Crystal	Space group	System	Functional	Remark	Result
Al7YN8	Cm	(001) face, YAlN2-terminated, with Al2N2 beneath, from the bulk band edges	HSE06 hybrid DFT	-	electron affinity -0.7 eV
Sc4SiS2	Cmcm	(001) face, Sc-terminated, with S, Sc and S beneath	r2SCAN meta-GGA	-	work function 3.0 eV
scheelite-type SrMoO4	I41/a	O vacancy	r²SCAN with HSE06 band edges	further charges may be stable	transition level above valence band (+2/+1) 2.34 eV; transition level below conduction band (+2/+1) 2.90 eV; transition level above valence band (+1/0) 3.56 eV; transition level below conduction band (+1/0) 1.68 eV
ZnMgSe2	P-4m2	V_Se⁰, under selenium-rich conditions	r²SCAN+rVV10	-	formation energy 4.1 eV